First-principles data

| compound | space group | system | functional | remark | result |
|---|---|---|---|---|---|
| Sc2PdAg | P4/mmm | (110) surface, 11.7 Å film | r2SCAN | - | surface energy per unit area 1.22 J/m² |
| mitrofanovite Pt3Te4 | R-3m | N substituting for Te (site 2 of 2), 1 in 16 | r²SCAN+D3(BJ) | - | energy of substitution 3.70 eV |
| BaAlGe | P63/mmc | Rb substituting for Ba (site 1 of 2), 1 in 16 | optB88-vdW | - | density of states within about 0.4 eV of the Fermi energy 0.488 states/eV per atom |
| AgAl7 | R-3m, #166 | neutral point defect Al_i, in the silver-rich limit, using a cell of 32 atoms | mBEEF | doubtful: it includes the strain energy of another functional's geometry | energy of formation 2.98 eV |
| SrCaRuGa | Pm, #6 | - | HSE03 | - | mean atomic volume 31.2 A^3/atom |
| Ti2SiN | P6_3/mmc, #194 | neutral point defect N_Si, supercell size: 32 atoms | MVS | - | density of states within about 0.4 eV of the Fermi energy 0.423 states/eV per atom |
| Heusler DyAu2In | - | - | PBEsol | - | formation energy from the elements -0.70 eV per atom |
| La2GeMoO8 | I-4, #82 | neutral point defect V_La (site 2 of 2), supercell size: 24 atoms | HSE06 | - | calculated widest band gap in the vicinity of the Fermi level 2.232 eV; calculated electronic gap between occupied and empty levels 0.454 eV; net spin magnetisation per cell 3 μ_B; maximum local spin moment 0.649 μ_B |
| Fr2Te3 | Cmc21 | - | PBEsol | - | mean atomic volume 44.1 A^3/atom |
| (001)-oriented Sr2CuP2O8 surface | C2/m, #12 | 6.3 Å thick film | HISS | not the ground state | electron affinity 3.11 eV |
| Ti5Nb3CN7 | Cm, #8 | point defect W_Ti (site 3 of 4), 1 of 10 replaced | r2SCAN | - | density of states within about 0.4 eV of the Fermi energy 0.365 states/eV per atom |
| (101)-oriented PdNi2Al3 surface | P4/mmm, #123 | 13.8 Å thick film | optB86b-vdW | - | density of states within about 0.2 eV of the Fermi energy 0.454 states/eV per atom |